First-principles data

At the r²SCAN+rVV10 level, an ultrathin sheet of aurous iodide (P4₂/ncm) (2 ML) shows a reciprocal of the direction-averaged inverse hole effective mass of 0.393 m0.

According to RPBE+D3, Sr4Ca4SnGe3 (Pm) has a reciprocal of the direction-averaged inverse hole effective mass of 0.397 m0.

At the LDA level, an ultrathin sheet of zirconium chloronitride (R3̄m) (number of layers: 1) shows a reciprocal of the direction-averaged inverse hole effective mass of 3.594 m0.

At the GGA-PBE level, Ti₂N₂O (Cmc2₁) (remark: doubtful) shows a reciprocal of the direction-averaged inverse hole effective mass of 1.834 m0.

At the rev-vdW-DF2 level, trigonal Se (P3221) shows a reciprocal of the direction-averaged inverse hole effective mass of 0.216 m0. As measured, it has a hole mass of 1.4 m_e (trigonal, density-of-states).

At the LDA level, a sheet of GeTiO3 (R-3) (1 layer) shows a reciprocal of the direction-averaged inverse hole effective mass of 1.097 m0.

At the GGA-PBEsol level, GaBP₂ (R3m) shows a reciprocal of the direction-averaged inverse hole effective mass of 0.260 m0, a polycrystalline shear modulus in the Voigt-Reuss-Hill approximation of 81.00 GPa, an E_Hill of 195.7 GPa, a C11 of 213.2 GPa and a C12 of 51.62 GPa.

According to GLLB-SC, ordered Zn₀.₇₅Cd₀.₂₅Se₀.₅S₀.₂₅Te₀.₂₅ (Pmm2) has a reciprocal of the direction-averaged inverse hole effective mass of 0.274 m0.